Calculated properties

formula	space group	case	theory	remark	result
hydroxylated wurtzite ZnO(0001), with 5.6 bridging OH per nm²	-	ordered monolayer of the aminosilane C22H49NSi (O-H* + R-SiMe2(NMe2) → O-SiMe2R* + HNMe2, R = octadecyl)	rev-vdW-DF2	this kind of calculation missed its lab check; the polar slab has an unscreened field	packing density with the lower energy per molecule (2.22 vs. 2.77) 2.77 molecules/nm²
rhodium silicide	Pnma	substitutional K on the Rh site, element-rich limits at μ<sub>i</sub> = μ<sub>i</sub>(pure element) or where a vacancy formation energy reaches zero, other compounds neglected	DFT (r2SCAN)	not checked against measurements	dissolution energy of K from bulk K (Rh-rich) 6.04 eV; dissolution energy of K from bulk K (Si-rich) 4.35 eV
Ir transport along the coincidence interface of Rh(111) with α-Al<sub>2</sub>O<sub>3</sub>(0001), Al-terminated	-	commensurate 3:1 interface supercell, rotated 30°, Al<sub>2</sub>O<sub>3</sub> strained -2.2%/-2.2%	RPBE	the same calculation in r2SCAN missed its lab check; an idealized interface; the cell's two interfaces act on each other across the thin layer	E<sub>seg</sub> relative to the most stable bulk Rh site (negative = bound) -0.04 eV
the aqueous cleavage of the Si-O bond of Si-OH at a corner of the cage Si4O6, whose other corners bear H (a cluster model of SiO2) by HF2⁻	-	3 further explicit waters, etchant at 1 mol/L, associative path	ωB97M-V/SMD//B3LYP-D4	this method missed its lab check	Gibbs free energy change from the separated reactants to the product complex at 25 °C -10.8 kJ/mol
reaction Sc(Me-amd)3* → Sc(Me-amd)2* + Me-amd* on Al/Sc-terminated Al3Sc(111) precovered with 10.3 Sc per nm²	-	2.03 nm² cell, Me-amd: N,N'-dimethylacetamidinate	r2SCAN+rVV10//rev-vdW-DF2	the same calculation in rev-vdW-DF2 missed its lab check on clean surfaces' barriers; the surface itself rearranges; may include the slab's own magnetism; the program warned about an electronic state	activation barrier relative to the adsorbed reactant 0.25 eV; transition-state energy relative to the gas-phase reactant -6.88 eV; change in apparent activation energy relative to the clean surface, both measured from the gas phase -4.37 eV
(2×2)-O_hcp/Ru(0001) at θ_O = 0.25	-	surface Ru atom (bonded to 9 Ru, and to O of the adsorbate; 1.2 Å below the adsorbate-free surface's top heavy atom) beside intact adsorbed SiMe3(OH), θ = 0.99 nm⁻²	r2SCAN ΔSCF on r2SCAN+rVV10 geometries	its lab check passed, but had no case like this	BE(Ru 3d5/2) relative to the Fermi edge with single-line experimental calibration 279.70 eV; Ru 3d5/2 binding energy shift relative to the substrate peak -0.30 eV; Ru 3d5/2 CLS in the initial-state approximation, relative to the substrate peak -0.25 eV; final-state relaxation term in BE(Ru 3d5/2) − BE(substrate Ru 3d5/2) -0.05 eV
bilayer of MoSiGeN4 (N-Ge-N-Mo-N-Si-N from the bottom) on MoSi2N4 midway between AbBcBbA BcCaCcB and AbBcBbA CaAbAaC stacking	-	sites labeled bottom to top, uppercase for anions and lowercase for cations, strained to the same lattice parameter	HSE06-D3(BJ) on r2SCAN+rVV10 geometries	not checked against measurements	electrostatic potential jump from the vacuum below to the vacuum above 600.4 mV
diniobium nitride	P-31m	Li solute, element-rich limits at μ<sub>i</sub> = μ<sub>i</sub>(pure element) or where a vacancy formation energy reaches zero, other compounds neglected	PBEsol on r2SCAN geometries	not checked against measurements	Q<sub>int</sub> (equilibrium, Nb-rich, from the most stable site) 3.69 eV; Q<sub>int</sub> (equilibrium, N-rich, from the most stable site) 5.30 eV
amorphous gallium-zinc oxide (1:5 Ga:Zn)	-	O atom (bonded to 1 Ga and 2 Zn; 2.17 Å from the defect) at interstitial H (charge -1; as a hydroxyl; nearest metals Ga at 2.3 Å, Zn at 2.6 Å, Zn at 2.7 Å, Ga at 2.7 Å and Ga at 3.4 Å)	LAK on r2SCAN geometries	such values missed their lab check; a learned potential made the glass; metals trap two of the electrons, and in HSE06 such forms are almost never as stable as charge +1	electric quadrupole coupling constant C_Q of the O-17 nucleus 4.42 MHz
pristine GaN (10-10) facet	-	C atom (bonded to O and 2 C) of intact adsorbed hexafluoroacetylacetone (enol), θ = 1.01 nm⁻²	PBEsol ΔSCF on r2SCAN+rVV10 geometries	its lab check passed, but had no case like this; at best metastable, as a reacted form is lower; less sure, as electrons probably drifted into a level that the hole pulls down	C 1s binding energy (referenced to the vacuum level of the adsorbate-free surface, calibrated to one measured line) 291.92 eV
ruthenium aluminide	Pm-3m	randomly distributed substitutional Hf on Al sites, Al-site fraction 24%, overall site fraction 11.8/100	LDA on PBEsol geometries	-	g(E<sub>F</sub>), electronic density of states per atom at the Fermi level 0.77 states/(eV atom)
C diffusion along the coincidence interface of Mo(110) with β-Si3N4(0001)	-	matched at 15:2 surface cells, rotated by 19.5°, Si3N4 strained by 3.6% and 1.5%	DFT (PBEsol)	the same calculation in r2SCAN missed its lab check; an idealized interface; some host atoms leave their sites in the lowest form	energy difference between interstitial C and the most stable state of C there 0.00 eV